Sc6NiSe2 (space group P-62m) was studied in r2SCAN, where its Im ε_inter at ħω = 0.5 eV equals 47, its Im ε_inter at ħω = 0.75 eV equals 33, its Im ε_inter at ħω = 1 eV equals 24, its Im ε_inter at ħω = 1.25 eV equals 27, its Im ε_inter at ħω = 1.5 eV equals 22 and its Im ε_inter at ħω = 2 eV equals 14.
Sn-119 Mossbauer data on monoclinic In2 Ir3 Sn2 (space group C2/m, #12) was studied in r2SCAN, where its Sn Mössbauer isomer shift with respect to CaSnO₃ or SnO₂ equals 1.80 mm/s, its tin quadrupole splitting Δ equals -0.86 mm/s, its Vzz at the Sn nucleus equals 9.22 ×10²¹ V/m² and its quadrupole asymmetry parameter for tin equals 0.89.
monoclinic palladium selenite (space group C2/m, #12) was studied in r²SCAN+rVV10, where its mh* (∥ a) equals 0.90 mₑ, its effective hole mass parallel to b equals 3.6 mₑ and its out-of-plane hole effective mass (⊥ ab) equals 37 mₑ.
Within r²SCAN+rVV10, cinnabar-type mercury telluride is found to have a bulk modulus −V(∂P/∂V) of 26.4 GPa. Measurements on HgTe (4-coordinated) find a bulk modulus of 42.3 GPa.
Within r2SCAN, cubic O6 Pm1 Pt1 Ra2 (space group Fm3̄m, #225) (remark: 4f levels left out) is found to have a net magnetic moment excluding 4f moments of 1 μB per formula unit, a magnetisation excluding the 4f contribution of 0.074 T and a percent spin polarization at the Fermi level excluding 4f moments of -100.
Within r²SCAN+U, rhombohedral Am3 Mn2 O14 Sb3 (space group R3̄m, #166) is found to have an on-site magnetic moment m_Am of 5.45 μ_B.
Within r2SCAN, tetragonal Ir1 La2 Pd3 Si4 (space group P4̄m2, #115) is found to have a n(La 5d) per atom summed over filled states of 2.2, an occupied La 5d band center relative to the Fermi level of -2.79 eV, a n(La 4f) per atom summed over filled states of 0.2, an occupied La 4f band center relative to the Fermi level of -2.22 eV, a n(Ir 5d) per atom summed over filled states of 8.1 and an occupied Ir 5d band center relative to the Fermi level of -3.26 eV.
Within r2SCAN, tetragonal Pt3 Si4 V1 Y2 (space group P4̄m2, #115) is found to have a modulus of rigidity (G) of 64.9 GPa, an elastic modulus of 171 GPa, a Poisson ratio of 0.32, a crystal density of 8.92 g/cc, a bulk modulus −V(∂P/∂V) of 154 GPa and a universal anisotropy index A^U of 0.13.
cubic Al1 Ga1 Pt1 (space group F4̄3m, #216) was studied in r2SCAN, where its stiffness coefficient c11 equals 174 GPa, its stiffness coefficient c12 equals 124 GPa and its stiffness coefficient c44 equals 40.3 GPa.
trigonal Ba3 Fe2 O9 Sc1 (space group P3̄m1, #164) was studied in r²SCAN+U, where its μ_0M_s equals 0.43 T and its spin polarisation P(EF) equals 31 %.
Within r2SCAN, tetragonal In1 Pd6 W1 (space group P4/mmm, #123) is found to have a magnetic moment per atom of 0.09 μB/atom.
monoclinic Br2 Ca3 Cl6 Mn1 (space group C2/m, #12) was studied in r²SCAN+U+rVV10, where its n(Mn 3d) per atom summed over filled states equals 5.2, its manganese 3d band centre (filled states only, valence band top at zero) equals -2.64 eV, its n(Br 4p) per atom summed over filled states equals 5.7, its bromine 4p band centre (filled states only, valence band top at zero) equals -1.37 eV, its n(Cl 3p) per atom summed over filled states equals 5.7 and its chlorine 3p band centre (filled states only, valence band top at zero) equals -1.97 eV.
cubic Au1 Pd2 Sn1 (space group Fm3̄m, #225) was studied in r2SCAN, where its DOS(EF) (with SOC) equals 0.37 per eV per atom.
Within r²SCAN+rVV10, monoclinic C₅H₄O₂N₂ (space group P2₁/m, #11) is found to have a stiffness coefficient c44 of 3.4 GPa, a stiffness coefficient c55 of 33.3 GPa, a stiffness coefficient c66 of 2.0 GPa, a stiffness coefficient c15 of -0.4 GPa, a stiffness coefficient c25 of 1.8 GPa and a stiffness coefficient c35 of -30.3 GPa.
Within r2SCAN, triclinic yttrium borate (space group P1̄, #2) is found to have a stiffness coefficient c11 of 270 GPa, a stiffness coefficient c12 of 83.3 GPa, a stiffness coefficient c13 of 95.9 GPa, a stiffness coefficient c22 of 276 GPa, a stiffness coefficient c23 of 53.3 GPa and a stiffness coefficient c33 of 229 GPa.
orthorhombic Al1 Mg5 Y6 (space group Cmmm, #65) was studied in r2SCAN, where its Drude plasma energy ħΩ_p equals 2.92 eV, its RMS Fermi velocity equals 2.99 ×10⁵ m/s, its ρ0 × λ equals 18.5 ×10⁻¹⁶ Ω m², its min. plasma freq. equals 2.66 eV, its Drude plasma energy (maximum over directions) equals 3.26 eV and its resistivity × MFP along the best axis equals 15.1 ×10⁻¹⁶ Ω m².
Within r²SCAN+rVV10, triclinic C₉H₆DyN₃O₇ (space group P1̄, #2) is found to have a n(Dy 5d) per atom summed over filled states of 1.2, a dysprosium 5d band centre (filled states only, valence band top at zero) of -4.37 eV, a n(C 2p) per atom summed over filled states of 2.2, a carbon 2p band centre (filled states only, valence band top at zero) of -5.71 eV, a n(O 2p) per atom summed over filled states of 4.7 and an oxygen 2p band centre (filled states only, valence band top at zero) of -3.84 eV.
tetragonal Fe2 Ir1 Pt1 (space group P4/mmm, #123) was studied in r2SCAN, where its mean Bader atomic volume of iron equals 9.7 Å^3, its mean Bader atomic volume of iridium equals 17.2 Å^3 and its mean Bader atomic volume of platinum equals 17.9 Å^3.
cubic Al2 La1 Y1 (space group Fm3̄m, #225) was studied in r2SCAN, where its unscreened Drude plasma energy equals 3.57 eV, its energy of the lowest plasmon mode equals 12.85 eV, its plasmonic quality factor −ε1/ε2 at 633 nm equals 0.20, its solar absorptance of an opaque sample equals 39 %, its visible transmittance T_vis at a film thickness of 10 nm equals 18 % and its average interband ε₂ between 800 and 2500 nm equals 27.
Within r²SCAN+rVV10, KZnCrTe3 (space group P21/m) is found to have a n(Te 5s) per atom summed over filled states of 1.8, a tellurium 5s band centre (filled states only, valence band top at zero) of -11.18 eV, a n(Te 5p) per atom summed over filled states of 4.8 and a tellurium 5p band centre (filled states only, valence band top at zero) of -2.59 eV.
Within r²SCAN+rVV10 shifted to the HSE06 gap, triclinic C₁₃H₈Br₂ClNO (space group P1̄, #2) is found to have a zero-frequency electronic refractive index of 1.98, a clamped-ion dielectric permittivity ε(∞) of 3.92, a real refractive index (589 nm) of 2.15, a long-wavelength birefringence of 0.735, a refractive-index anisotropy at 589 nm of 1.020 and a direct optical absorption onset E_onset at 1 μm⁻¹ of 2.97 eV.
Within r²SCAN+rVV10, rhombohedral Cl6 Ga2 In1 Np1 (space group R3, #146) is found to have a hole effective density of states (Nv) at room temperature of 7.6e+20 cm⁻³, an energy separation to the next valence band of the same spin of 0.10 eV and a ΔE to VB top of opposite spin of 1.00 eV.
LaNi2SnSb (space group P4/nmm) was studied in r2SCAN, where its colour parameter L* equals 74, its CIELAB red-green coordinate a* equals 0.00, its b* coordinate in CIELAB colour space equals 9 and its CIELAB chroma C* equals 9.
tetragonal Hf1 Ni4 (space group P4/mmm, #123) was studied in r2SCAN, where its DOS(EF) (with SOC) equals 0.45 per eV per atom and its cohesive energy with SOC equals 5.22 eV/atom.
Within r2SCAN, tetragonal Ca2 In1 Pt4 Sb3 (space group P4̄m2, #115) is found to have an Im ε_inter at ħω = 0.5 eV of 44, an Im ε_inter at ħω = 0.75 eV of 33, an Im ε_inter at ħω = 1 eV of 22, an Im ε_inter at ħω = 1.25 eV of 15, an Im ε_inter at ħω = 1.5 eV of 14 and an Im ε_inter at ħω = 2 eV of 11.
orthorhombic H4 K1 Mg1 Na1 (space group Cmcm, #63) was studied in r2SCAN, where its theoretical Eg equals 4.01 eV.
Within r2SCAN, Np-237 Mossbauer data on orthorhombic Br4 Cs1 Np1 (space group Cmcm, #63) is found to have an isomer shift (IS) at the Np site relative to NpAl₂ of 30 mm/s.
Within r2SCAN, ScZrNi10 (space group Pmmm) is found to have a ρλ product along the least favorable axis of 13.9 ×10⁻¹⁶ Ω m² and a spin polarization of the current of 13 %.
Within r2SCAN, Pb2RhF8 (space group P-1) is found to have an electron DOS effective mass of 7.1 mₑ, an effective DOS Nc (T = 300 K) of 4.7e+20 cm⁻³, a gap to the next-higher conduction band in the same spin channel of 1.66 eV, a separation between Ec↑ and Ec↓ of 1.38 eV, an effective mass of a hole (m*h) of 2.4 mₑ and a valence-band density-of-states effective mass of 1.6 mₑ.
tetragonal Ca5 Pd1 Pt2 (space group I4/mcm, #140) was studied in r2SCAN, where its mean Bader atomic volume of calcium equals 16.1 Å^3, its mean Bader atomic volume of palladium equals 50.9 Å^3 and its mean Bader atomic volume of platinum equals 37.0 Å^3.
Cd2Ga3CrO8 (space group R-3m) was studied in r²SCAN+U, where its Vzz at the Cd nucleus equals -0.63 ×10²¹ V/m², its quadrupole asymmetry parameter for cadmium equals 0.00, its Vzz at the Ga nucleus equals -3.81 ×10²¹ V/m², its quadrupole asymmetry parameter for gallium equals 0.05, its magnitude of CQ(Ga) equals 15.8 MHz and its max. NQR freq. (Ga) equals 7.88 MHz.
Within r2SCAN, tetragonal Ba1 F6 Sr2 (space group I4/mmm, #139) is found to have an energy offset between the first and second valence bands of 0.00 eV.